Simulation summary

## PbTiO3 (Amm2)
DFT (r2SCAN) results
electron band mass: 0.90 m_e

## MgCd2Zn2O5 (P1)
revTPSS results
remark: doubtful: it includes the strain energy of another functional's geometry
ΔHf: -1.4 eV per atom

## PbSnZn2S4 (No. 160)
DFT-LDA results
ΔHf: -0.6 eV per atom

## Rb3NaAu2Sb2 (No. 6)
v2-sregTM results
theoretical Eg (direct): 1.012 eV